Calculated properties

At the r²SCAN with HSE06 band edges level, the B_i defect in gamma-BiB3O6 (in the growth that favours it most) (remark: further charges may be stable) shows a defect formation energy ΔH_D,q (q = +3, E_F = E_V) of -5.03 eV.
At the r²SCAN with HSE06 band edges level, the N_O defect in SrSnO3 in Imma (site 8g at 0.25 0.04 0.25, in the growth that favours it most) (remark: The perfect crystal gains by a distortion that a defect or a carrier set off in another calculation, so it is probably unstable at 0 K, and these numbers are for the undistorted form) shows a defect formation energy ΔH_D,q (q = +1, E_F = E_V) of 1.60 eV, a defect formation energy ΔH_D,q (q = 0, E_F = E_V) of 2.98 eV and a defect formation energy ΔH_D,q (q = -1, E_F = E_V) of 5.31 eV.
According to r²SCAN with HSE06 band edges, the Mg_Ga defect in Cu3In2GaSe6 in C2 (in the growth that favours it most) has a defect formation energy ΔH_D,q (q = 0, E_F = E_V) of 0.69 eV and a defect formation energy ΔH_D,q (q = -1, E_F = E_V) of 0.73 eV.
According to r²SCAN with HSE06 band edges, the Mg_Cu defect in sinnerite (Cu6As4S9) (site 1a at 0.85 0.94 0.61, in the growth that favours it most) (remark: further charges may be stable) has a defect formation energy ΔH_D,q (q = +1, E_F = E_V) of 0.26 eV and a defect formation energy ΔH_D,q (q = -1, E_F = E_V) of 1.42 eV.
According to r²SCAN with HSE06 band edges, the Dy_Y defect in Y4Hf3O12 in P-1 (site 2i at 0.19 0.39 0.68, in the growth that favours it most) (remark: further charges may be stable) has a defect formation energy ΔH_D,q (q = 0, E_F = E_V) of 0.12 eV.
According to r²SCAN with HSE06 band edges, the Pb_Bi defect in BiCuPtS3 in P212121 (in the growth that favours it most) has a defect formation energy ΔH_D,q (q = 0, E_F = E_V) of 0.71 eV and a defect formation energy ΔH_D,q (q = -1, E_F = E_V) of 0.72 eV.
According to r²SCAN with HSE06 band edges, the Va_O defect in rock-salt SrO (in the growth that favours it most) (remark: further charges may be stable) has a defect formation energy ΔH_D,q (q = +2, E_F = E_V) of -5.15 eV, a defect formation energy ΔH_D,q (q = +1, E_F = E_V) of -2.96 eV and a defect formation energy ΔH_D,q (q = 0, E_F = E_V) of 0.98 eV.
According to r²SCAN with HSE06 band edges, the F_Se defect in zinc-blende ZnSe in F-43m (in the growth that favours it most) has a defect formation energy ΔH_D,q (q = +1, E_F = E_V) of -0.13 eV and a defect formation energy ΔH_D,q (q = -1, E_F = E_V) of 3.80 eV.
At the r²SCAN with HSE06 band edges level, the S_O defect in Tl2(IO3)3 in P-1 (site 2i at 0.41 0.2 0.41, in equilibrium with the phases into which the crystal would decompose) (remark: further charges may be stable) shows a defect formation energy ΔH_D,q (q = 0, E_F = E_V) of 7.57 eV.
At the r²SCAN with HSE06 band edges level, the S_O defect in α-TeO2 in P41212 (in the growth that favours it most) (remark: further charges may be stable) shows a defect formation energy ΔH_D,q (q = +4, E_F = E_V) of -3.27 eV, a defect formation energy ΔH_D,q (q = +2, E_F = E_V) of -0.43 eV, a defect formation energy ΔH_D,q (q = 0, E_F = E_V) of 2.20 eV and a defect formation energy ΔH_D,q (q = -2, E_F = E_V) of 9.18 eV.
According to r²SCAN+rVV10 with HSE06 band edges, the Va_P defect in K3AlP2 in P-1 (site 2i at 0.41 0.41 0.96, in the growth that favours it most) (remark: further charges may be stable) has a defect formation energy ΔH_D,q (q = +3, E_F = E_V) of -0.77 eV, a defect formation energy ΔH_D,q (q = +2, E_F = E_V) of -0.58 eV, a defect formation energy ΔH_D,q (q = +1, E_F = E_V) of 0.13 eV and a defect formation energy ΔH_D,q (q = 0, E_F = E_V) of 1.49 eV.
At the r²SCAN with HSE06 band edges level, the Te_Na defect in Na2Te2O5 in C2/c (site 8f at 0.17 0.01 0.71, in the growth that favours it most) (remark: further charges may be stable) shows a defect formation energy ΔH_D,q (q = +3, E_F = E_V) of -2.96 eV, a defect formation energy ΔH_D,q (q = +2, E_F = E_V) of -1.26 eV, a defect formation energy ΔH_D,q (q = +1, E_F = E_V) of -0.01 eV, a defect formation energy ΔH_D,q (q = 0, E_F = E_V) of 2.32 eV and a defect formation energy ΔH_D,q (q = -1, E_F = E_V) of 4.56 eV.
At the r²SCAN with HSE06 band edges level, O on N's site in Mg2VN3 in Cmc21 (site 8b at 0.15 0.18 0.58, in the growth that favours it most) (remark: further charges may be stable) shows a defect formation energy ΔH_D,q (q = +1, E_F = E_V) of -1.31 eV and a defect formation energy ΔH_D,q (q = 0, E_F = E_V) of 0.98 eV.
According to r²SCAN with HSE06 band edges, Al on Zn's site in CdZnS2 in Pna21 (in the growth that favours it most) has a defect formation energy ΔH_D,q (q = +1, E_F = E_V) of -1.96 eV and a defect formation energy ΔH_D,q (q = 0, E_F = E_V) of 0.70 eV.
According to r²SCAN with HSE06 band edges, the Si_Al defect in AlVO4 in I-4 (in the growth that favours it most) (remark: further charges may be stable) has a defect formation energy ΔH_D,q (q = +1, E_F = E_V) of -2.24 eV and a defect formation energy ΔH_D,q (q = 0, E_F = E_V) of 1.47 eV.
According to r²SCAN+rVV10 with HSE06 band edges, the O_P defect in AgIn2PSe2 in I-4m2 (in the growth that favours it most) (remark: further charges may be stable) has a defect formation energy ΔH_D,q (q = 0, E_F = E_V) of 2.33 eV and a defect formation energy ΔH_D,q (q = -1, E_F = E_V) of 3.33 eV.